First-principles data

Within LDA, CdZn3Te4 in No. 156 ((0001) biaxial strain, ε = +2.4%) is found to have a me* of 0.07 m_0.
Within r²SCAN, InGa2AlSb4 in No. 25 is found to have a me* of 0.04 m_0.
cubic perovskite lead hafnate was studied in GGA-PBE, where its me* equals 0.28 m_0.
Within GLLB-SC, GaAl5P6 in No. 8 ((100) biaxial strain, ε∥ = +3%, ε⊥ = 0) is found to have a me* of 0.37 m_0.